Calculated properties

compound, method, remark, reaction threshold energy from thermochemistry at 0 K [eV]
dissociative electron capture by BiCl to give Bi + Cl⁻ in the gas phase, ωB97M-V//ωB97X-D3(BJ), not checked against measurements, -0.46
OH + Br⁺ + 2e⁻ channel in the electron ionization of gas-phase HOBr, CCSD(T)//ωB97X-D3(BJ), not checked against measurements, 13.74
gas-phase dissociative electron attachment e⁻ + W(iPr)Cl5 → W(iPr)Cl4 + Cl⁻, ωB97M-V//ωB97X-D3(BJ), not checked against measurements, -1.82
Cl-atom loss on electron ionization of gaseous ZrCl₃(O₂CH) (products: ZrCl₂(O₂CH)⁺ + Cl + 2 e⁻), ωB97M-V//ωB97X-D3(BJ), not checked against measurements, 11.73